LDA gives a neutral Ni-on-Pt antisite in ZrPtNi4 (space group F-43m) (24-atom cell) a density of states within about 0.4 eV of the Fermi level of 1.248 states/eV per atom.